We ran ωB97X-D3(BJ) on the homogeneous gas-phase protolytic reaction between HfCl₄ and CH₃SH producing Hf(CH₃S)Cl₃ and HCl and found that its length of the new hafnium–sulfur bond in the first reaction product is 2.37 angstrom, its MBO of the newly formed Hf–S bond in product 1 is 1.21, its Hf Hirshfeld charge (first product) is 0.59 e, its d(H–Cl) of the new bond in the second product is 1.28 angstrom and its MBO of the newly formed H–Cl bond in product 2 is 0.99.